monoclinic Li3NpSb2Se6 [C2/m], 237Np Mössbauer spectrum | DFT-r2SCAN | isomer shift (IS) at the Np site relative to NpAl2 23 mm/s
monoclinic KNpO2(NO3)3 [C2/c], 237Np Mössbauer spectrum | DFT-r2SCAN | isomer shift (IS) at the Np site relative to NpAl2 -42 mm/s